At the HSE06-D3(BJ)//r²SCAN+rVV10 level, tricarbonyl(2,3-dimethylbutadiene)ruthenium adsorbed on a full inhibitor layer of (dimethylamino)trimethylsilane (bound by SiMe3(NMe2) + H* → SiC3H9* + C2H7N; 2.8 per nm²), less one molecule per cell, on a-SiO2 (4.1 OH/nm²) (1.45 nm² cell) (remark: not checked against measurements; one patch of a glass that a learned potential made; the slab has a lower form) shows a molecular adsorption energy (negative if bound) of -0.70 eV.